Simulation summary

1. As1 Co2 S2 Sb1 (space group P21): SOGGA11-X calculated smallest direct gap 3.525 eV
2. K2TeO3 (space group Cc): DFT-HSE06 calculated smallest direct gap 4.630 eV
3. Cl6 Mg1 Rb1 Rh1 (space group P312): evGW0@PBEsol calculated smallest direct gap 4.532 eV
4. Cl1 Ga1 S1 (space group R3m): r2SCAN+rVV10 calculated smallest direct gap 3.137 eV
5. As2 F2 O6 Zr1 (space group P-3m1): optB86b-vdW calculated smallest direct gap 3.979 eV
6. Ba1 Mg2 O3 (space group Immm): GW (G0W0@PBEsol) calculated smallest direct gap 5.224 eV
7. PtN2 (space group Pa-3): HISS calculated smallest direct gap 3.755 eV
8. NaAuGeSe2 (space group P2/c): DSH+SOC calculated smallest direct gap 2.250 eV